First-principles data

r2SCAN on r2SCAN+rVV10 geometries gives a surface Mo atom (bonded to 10 Mo, and to N and Si of the adsorbate; 0.2 Å above the adsorbate-free surface's top heavy atom; one of 2 alike) beside intact adsorbed SiH2(NHtBu)2 on adsorbate-free Mo (110) facet (θ = 0.65 nm⁻²) (remark: at best metastable, as a reacted form is lower) a Bader charge of Mo (ground state) of 0.21 e and a Bader charge of Mo (with the core hole, counting its charge) of -0.24 e.